Crystal	Symmetry	System	Theory	Result	observed
neodymium platinum boride (NdPt2B)	P6222, No. 180	-	r2SCAN	modulus of rigidity 46 GPa; elastic modulus 126 GPa	-
intermetallic NbFeAl	Amm2, No. 38	element: Fe	r2SCAN, calibrated	Fe-57 chemical isomer shift -0.09 mm/s	-
magnesium mercury sulfide (Mg2HgS3)	Cmc21, No. 36	-	r2SCAN	crystal density 4.03 g/cc; ΔE vs. competing phases 31 meV atom⁻¹; cohesive energy 3.29 eV atom⁻¹	-
neodymium manganese oxide (NdMnO4)	P21/c, No. 14	-	r2SCAN	modulus of rigidity 47 GPa; elastic modulus 124 GPa	-
rutile TiO2	-	-	r2SCANh	enthalpy of formation -3.35 eV atom⁻¹	formation enthalpy -3.261 eV/atom (rutile, 298 K)
Sr2SiS4	P21/m, No. 11	-	the study of doping limits (r2SCAN, against HSE06's band edges)	n-type doping limit below the CBM 1.42 eV	-
Bi3AsTe3S3	R3m, No. 160	-	HSE06	computed minimum direct band gap 0.40 eV	-
CuAlGeTe4	I-4, No. 82	-	HSE06+D3	computed band gap 0.71 eV	-